First-principles data

Mo2Nb3W2(10-11) slab [R-3m, No. 166], 7.7 Å film / PBEsol / surface energy per unit area: 3.50 J/m^2
hcp Co [P63/mmc], (0001) surface, 6.0 Å film / PBEsol / WF: 5.15 eV; vs experiment: work function 5.2 eV (single crystal, (0001) face, angle-resolved photoemission)
manganese diantimonide(001) slab [Pa-3, No. 205], 6.5 Å film / HSE06 / N(E) within ~0.2 eV of EF: 0.335 states/eV per atom / spin polarisation in the vicinity of the Fermi level: 10.87 % / max. atomic spin moment ms: 3.841 Bohr magnetons
C2HfTa2 [Immm, No. 71] / WC (remark: doubtful: it includes the strain energy of another functional's geometry) / ΔHf: -0.78 eV per atom
Mg2O7Ta2(010) slab [P-1, No. 2], 15.4 Å film / MACE-MPA-0 (machine-learned potential) / surface energy per unit area: 0.90 J/m^2
Ca2In8Sn [Cmmm], Ga substituting for In (site 3 of 3), 1 in 24 / PBEsol / substitution energy: 0.14 eV
LaGa2Ge2 [P-3m1] / PBEsol / atomic volume: 22.2 Å³ per atom
Fe2NiPt3(110) slab [P4/mmm, No. 123], 3.8 Å film / HSE06 (remark: doubtful: the run may have ended in a false, metastable or unconverged electronic or spin state) / WF: 5.02 eV
BC3K2N3 [Fdd2, No. 43], O incorporated on the N sublattice (O(N)) (5-fold site), 1 in 12 / HSE06 / cell parameter a: 10.75 Å / b-axis length: 13.54 Å / lattice constant c: 9.004 Å / mean dopant–nearest-neighbour distance: 1.237 Å / change in cell volume per atom: -0.606 %
AlAsGaSb(010) slab [Cm, No. 8], 10.6 Å film / HSE06 / computed band gap: 0.00 eV
AsCaClZn, Se incorporated on the Cl sublattice (Se(Cl)) in a sheet, 1 in 8 / PBEsol / substitution energy: 2.44 eV
GaScY(100) slab [P4/nmm, No. 129], 12.7 Å film / LDA (remark: doubtful: it includes the strain energy of another functional's geometry) / surface energy per unit area: 1.29 J/m^2
Ag4CuIn [P3m1, No. 156] / HSE06 / N(E) within ~0.4 eV of EF: 0.233 states/eV per atom
MoO4Zr(110) slab [I41/amd, No. 141], 8.8 Å film / PBEsol+DMFT / largest screened d-shell local moment in the paramagnetic phase: 1.868 Bohr magnetons / maximum short-time (τ = 0) d-shell moment: 2.193 Bohr magnetons
AlLa3MgS7 [P63, No. 173], P incorporated on the S sublattice (P(S)) (site 3 of 3), 1 in 14 / optB88-vdW (remark: doubtful: it includes the strain energy of another functional's geometry) / substitution energy: 3.12 eV
Mg4NiZn [Fmmm, No. 69], Ag incorporated on the Mg sublattice (Ag(Mg)) (site 2 of 2), 1 in 16 / PBEsol / cell parameter a: 8.990 Å / b-axis length: 8.947 Å / lattice constant c: 10.76 Å / mean dopant–neighbour distance over the 13 closest atoms: 2.994 Å / change in cell volume per atom: -1.395 %
Mo2S5Se3V2 [P1, No. 1], In incorporated on the Mo sublattice (In(Mo)) (next to 3 S and 3 Se), 1 in 4 / HSE06+D3(BJ) / spin polarisation in the vicinity of the Fermi level: -33.12 % / max. atomic spin moment ms: 1.262 Bohr magnetons
Al2Pd7Sr3 [R-3m, No. 166] / PET-OMat-S (machine-learned potential) / ΔHf: -0.76 eV per atom
Sc4In3AlN8 [Pm], neutral N interstitial, 32-atom cell / r2SCAN / maximum host-atom displacement Δr_max: 0.438 Å
Al5Ni2RuTi2(110) slab [P4/mmm, No. 123], 8.2 Å film / SOGGA / N(E) within ~0.2 eV of EF: 0.648 states/eV per atom
B3Ca4LuO10 [Cm, No. 8], neutral vacancy on the O sublattice (V(O)) (site 5 of 6), 36-atom cell / HSE06 / average outward movement of the atoms coordinating the defect site: -0.140 Å / maximum host-atom displacement Δr_max: 0.148 Å
Ga2MnO8W(010) slab [Cmmm, No. 65], 10.0 Å film / HSEsol / max. atomic spin moment ms: 2.784 Bohr magnetons
VMo2NbSe8 [P-6m2] / HISS / max. atomic spin moment ms: 1.335 Bohr magnetons
indium monosulfide [R-3m, No. 166], two-dimensional structure, 2 layers / r2SCAN+D3(BJ) / ionization energy: 6.33 eV
BiMnO3 [Pnma] / PBEsol / N(E) within ~0.4 eV of EF: 0.189 states/eV per atom / spin polarisation in the vicinity of the Fermi level: 55.48 % / max. atomic spin moment ms: 3.414 Bohr magnetons; vs experiment: BiMnO3 (monoclinic perovskite, C2): ordered moment 3.2 μB (for Mn, 20 K, neutron powder diffraction)
InMg2N [P63/mmc, No. 194] / r2SCAN / ΔHf: -0.56 eV per atom
ordered BaSe0.25Te0.75 [Pmmm, No. 47], Bi incorporated on the Te sublattice (Bi(Te)) (site 2 of 2), 1 in 12 / PBEsol / net spin magnetization integrated over the cell: 1 Bohr magnetons / max. atomic spin moment ms: 0.453 Bohr magnetons
Fe4HfMg [F-43m, No. 216], neutral antisite Hf on the Mg sublattice (Hf(Mg)), 24-atom cell, from the pure elements / PBEsol / energy of formation: -1.16 eV
AgCu4U [F-43m, No. 216], Ta incorporated on the U sublattice (Ta(U)), 1 in 4 / LDA (remark: not the ground state) / N(E) within ~0.4 eV of EF: 1.283 states/eV per atom / spin polarisation in the vicinity of the Fermi level: 63.62 % / net spin magnetization integrated over the cell: 4.396 Bohr magnetons / max. atomic spin moment ms: 1.577 Bohr magnetons
AlInSe5 [Cc, No. 9] / PET-MAD-S 1.6+D3(BJ) (machine-learned potential) / Hill shear modulus: 9.87 GPa / Young's modulus E in the Hill approximation: 25.20 GPa / Γ-point frequency of the computational cell's topmost phonon branch: 415.1 cm⁻¹ / alloy formation enthalpy from the Cc parent compounds In2Se5 and Al2Se5: 10.30 meV/atom / VRH Poisson's ratio: 0.276 / speed of sound (longitudinal, polycrystalline): 2.574 km/s
AgBaInP2 [C2/m, No. 12] / r2SCAN / effective mass of electrons: 0.16 m_e
AlO12Ti7 [P1, No. 1] / r2SCAN / N(E) within ~0.4 eV of EF: 0.388 states/eV per atom / spin polarisation in the vicinity of the Fermi level: 76.20 % / max. atomic spin moment ms: 0.943 Bohr magnetons